DFT results

crystal, space group, system, functional, remark, result
Ag3VS3Se, No. 160, -, PBEsol, -, unit-cell parameter a 8.454 Å; c-axis length 9.954 Å
Ca2Rh2Sb, No. 15, -, PET-OMat-S (machine-learned potential), -, bulk modulus K 70 GPa
Ca2Zn3Al, No. 194, "Mg_Zn defect, 1 in 18", PET-OMat-S (machine-learned potential), -, substitutional energy 0.34 eV
HfTiSb, No. 129, -, LAK, -, DOS near EF (about ±0.4 eV) 0.574 states/eV per atom
TiRuRhIn, No. 216, "Ti_In (q = 0) defect, 32-atom cell", OFR2, -, DOS near EF (about ±0.4 eV) 0.435 states/eV per atom
TiIrCoAl, No. 216, "Ru_Ir defect, 1 in 8", r²SCAN+rVV10, -, DOS near EF (about ±0.4 eV) 0.282 states/eV per atom; spin polarization near EF 93.13 %; total spin magnetic moment of the cell 7 Bohr magnetons; largest on-site spin moment 1.253 Bohr magnetons
AgTl2VCl6, -, "(10-10) film, about 12 Å thick (on the ordered crystal's own axes), with I for the outermost Cl", r2SCAN, -, largest on-site spin moment 1.834 Bohr magnetons
thallium fluoride (TlF), No. 57, "free-standing 2D crystal, 2 layers", HSE06@PBE, -, conduction band minimum below the vacuum level 2.34 eV
zirconium monosulfide (ZrS), No. 129, "Li_Zr defect, 12.5% Li", r2SCAN, -, DOS near EF (about ±0.4 eV) 0.469 states/eV per atom
CuSbS2, P-1, "Ni substituting for Cu (2-fold site), 1 in 8", LDA, doubtful: it includes the strain energy of another functional's geometry, substitutional energy 0.05 eV
InSn2(001), No. 139, 14.7 Å film, PBEsol, -, surface energy 0.48 J m⁻²
Zr2SnS6, No. 164, "Sn_S (q = 0) defect (site 2 of 3), 36-atom cell, from the pure elements", HSE06+D3(BJ), doubtful: it includes the strain energy of another functional's geometry, E_form 1.98 eV
rock salt yttrium monoselenide(001), No. 225, 14.2 Å film, r²SCAN+rVV10, doubtful: it includes the strain energy of another functional's geometry, surface energy 0.63 J m⁻²
Ruddlesden-Popper Ba2SnO4, I4/mmm, "Li substituting for Sn, 1 in 5", optB86b-vdW, doubtful: it includes the strain energy of another functional's geometry, substitutional energy 5.10 eV
Ni2SnAs(001), No. 59, 19.5 Å film, LDA, doubtful: it includes the strain energy of another functional's geometry, surface energy 1.27 J m⁻²
PtAu4Cu5, P4/mmm, -, PBEsol, -, DOS near EF (about ±0.2 eV) 0.317 states/eV per atom
CoInAgCu2, No. 63, -, PBEsol+SOC, -, DOS near EF (about ±0.4 eV) 0.709 states/eV per atom; largest on-site spin moment 1.541 Bohr magnetons; magnitude of the largest atomic orbital magnetic moment 0.090 Bohr magnetons
RbKLi2Se2, No. 99, "Bi_Se defect (site 2 of 2), 1 in 8", LDA, -, total spin magnetic moment of the cell 0.999 Bohr magnetons; largest on-site spin moment 0.316 Bohr magnetons
ordered Sn0.5Ge0.5O2, No. 109, "Sb_Ge defect, 16.7% Sb", HSE06, -, computed maximum bandgap in the neighbourhood of the Fermi energy 2.390 eV; computed highest occupied to lowest unoccupied eigenvalue gap 0.000 eV
NaZnHgGaO4, No. 82, -, PBEsol, -, directionally averaged hole effective mass (harmonic mean) 0.453 m0; modulus of rigidity (Hill average) 25.72 GPa; VRH Young's modulus 70.73 GPa; maximum phonon frequency at Γ (simulation cell) 628.1 cm-1; mixing enthalpy with respect to I-42m NaHg2GaO4 and I-42m NaZn2GaO4 -13.61 meV atom⁻¹; ν_VRH 0.375
Ca6Ge2O, P21/c, "neutral N interstitial, 36-atom cell", r2SCAN, doubtful, total spin magnetic moment of the cell 1 Bohr magnetons
Pd5BiSe2, I4/mmm, "sheet, 1 layer", r²SCAN+SOC, -, DOS near EF (about ±0.2 eV) 0.549 states/eV per atom
La2RhSe, No. 166, -, PET-OMat-S (machine-learned potential), -, modulus of rigidity (Hill average) 25.85 GPa; VRH Young's modulus 68.03 GPa; elastic constant C11 93.35 GPa; elastic constant C12 36.55 GPa; elastic constant C13 47.86 GPa; elastic constant C33 106.5 GPa
ScHfZnIn, No. 99, -, r2SCAN, -, unit-cell parameter a 3.173 Å; c-axis length 7.885 Å; calculated density 8.442 g cm⁻³; nearest-neighbor distance averaged over all atoms 2.928 Å; minimum atomic pair distance r_min 2.856 Å
Hf2V3Rh, No. 166, "Rh_Hf (q = 0) defect, 24-atom cell, from the pure elements", LDA, doubtful: it includes the strain energy of another functional's geometry, E_form 1.19 eV
RbSb, P212121, "(100) surface, 10.8 Å film", PBEsol, -, conduction band minimum below the vacuum level 2.94 eV
BaGa2Al4, -, "(110) surface slab, about 9 Å thick (on the ordered crystal's own axes), with Si for the outermost Ga", PBEsol, -, workfunction 3.94 eV
CuZrP2, No. 129, -, PBEsol, -, DOS near EF (about ±0.2 eV) 0.331 states/eV per atom; modulus of rigidity (Hill average) 72.21 GPa; VRH Young's modulus 186.8 GPa; elastic constant C11 248.9 GPa; elastic constant C12 107.0 GPa; elastic constant C13 104.3 GPa
ScTi2Co3, No. 123, -, SevenNet-0 (machine-learned potential), -, modulus of rigidity (Hill average) 28.30 GPa; VRH Young's modulus 79.61 GPa; elastic constant C11 185.6 GPa; elastic constant C12 118.5 GPa; elastic constant C13 125.5 GPa; elastic constant C33 166.7 GPa
BiF2Cl, Cmcm, "(001) surface, 7.2 Å film", r2SCAN, -, surface energy 0.34 J m⁻²
TaNiSi(11-20), No. 166, 7.7 Å film, PBEsol, -, surface energy 2.29 J m⁻²
iron pyroborate (Fe2B2O5), No. 2, "V_O (q = 0) defect (site 2 of 5), 36-atom cell", HSE06, -, total spin magnetic moment of the cell 32 Bohr magnetons; largest on-site spin moment 3.626 Bohr magnetons